{"compound": "F-covered amorphous SiO2 (4.1 F atoms/nm²)", "system": "ligand transfer F* + AlCl(CH3)2 → Cl* + AlF(CH3)2, which hands Cl to a top Si atom (originally bonded to 3 O and 1 F), in-plane supercell area: 1.45 nm2", "method": "r2SCAN+rVV10", "remark": "this method missed its lab check on barriers; a higher saddle may lie on the way; one patch of a glass that a learned potential made", "activation barrier relative to the adsorbed state [eV]": 1.04, "energy of the transition state relative to the isolated reactants [eV]": 0.24, "largest cumulative energy rise from any state to a later one on the reaction and desorption pathway [eV]": 1.15}
{"compound": "Cl-covered Si(001)-2×1", "system": "reaction GeCl2(g) + Cl* → GeCl3* (insertion in a surface bond) at a surface Si atom, 2.36 nm² cell", "method": "RPBE//r2SCAN+rVV10", "remark": "not checked against measurements", "energy barrier relative to the adsorbed reactants [eV]": 1.43, "ΔE‡ relative to separated reactants [eV]": 1.58, "reverse activation barrier E_a,r [eV]": 0.54, "overall kinetic barrier (largest E_later − E_earlier over all pairs of states) [eV]": 1.58}